the reaction Ir(MeCp)(chd)* → Ir(cyclo[CH2CHCHCHCHCH])(MeCp)* + H* on Ir(211) precovered with 1.6 (MeCp) per nm², 1.82 nm² cell, chd: 1,3-cyclohexadiene
functional: rev-vdW-DF2
remark: this method missed its lab check on clean surfaces' barriers
energy of the transition state relative to the gas-phase reactant: -2.25 eV